Formula, Theory, Remark, Calculated VBM-to-CBM gap of the slab [eV]
"a-SiO2/largely crystalline HfO2 stack with a dipole layer of TmO_x, 3.6×10¹⁴ cations cm⁻²", r2SCAN with HSE06's opening, a learned potential made the glass; this method failed its lab check; 4f levels left out, 5.005
amorphous SiO2/largely crystalline HfO2 with an oxide layer of 75% Yb and 25% Mg, r2SCAN with HSE06's opening, a learned potential made the glass; 4f levels left out, 4.974
a-SiO2/mostly crystalline HfO2 interface with a 50/50 Sc/Y mixed-oxide layer, r2SCAN with HSE06's opening, a learned potential made the glass, 5.039
amorphous SiO2/largely crystalline HfO2 with an oxide layer of 75% P and 25% Po, r2SCAN with HSE06's opening, a learned potential made the glass, 3.538
a-SiO2/mostly crystalline HfO2 interface with a 50/50 Ge/In mixed-oxide layer, r2SCAN with HSE06's opening, a learned potential made the glass, 4.204
a-SiO2/mostly crystalline HfO2 interface with a 75/25 Lu/Rb mixed-oxide layer, r2SCAN with HSE06's opening, a learned potential made the glass, 4.808
a-SiO2/mostly crystalline HfO2 interface with a 75/25 Na/Ga mixed-oxide layer, r2SCAN with HSE06's opening, a learned potential made the glass, 4.723
a-SiO2/mostly crystalline HfO2 interface with a 75/25 Al/Ba mixed-oxide layer, r2SCAN with HSE06's opening, a learned potential made the glass, 4.964
a-SiO2/mostly crystalline HfO2 interface with a 50/50 Ga/Ti mixed-oxide layer, r2SCAN with HSE06's opening, a learned potential made the glass, 4.465
amorphous SiO2/largely crystalline HfO2 with an oxide layer of 50% Ca and 50% Sc, r2SCAN with HSE06's opening, a learned potential made the glass, 4.926
a-SiO2/mostly crystalline HfO2 interface with a 50/50 Dy/Pa mixed-oxide layer, r2SCAN with HSE06's opening, a learned potential made the glass; 4f levels left out, 4.234
a-SiO2/mostly crystalline HfO2 interface with a 50/50 Al/Ge mixed-oxide layer, r2SCAN with HSE06's opening, a learned potential made the glass, 4.803
a-SiO2/mostly crystalline HfO2 interface with a 50/50 La/Ta mixed-oxide layer, r2SCAN with HSE06's opening, a learned potential made the glass, 4.899
a-SiO2/mostly crystalline HfO2 interface with a 75/25 Nd/Dy mixed-oxide layer, r2SCAN with HSE06's opening, a learned potential made the glass; 4f levels left out, 4.940
a-SiO2/mostly crystalline HfO2 interface with a 50/50 Na/Ti mixed-oxide layer, r2SCAN with HSE06's opening, a learned potential made the glass, 4.309
a-SiO2/mostly crystalline HfO2 interface with a 50/50 Ba/Dy mixed-oxide layer, r2SCAN with HSE06's opening, a learned potential made the glass; 4f levels left out, 4.806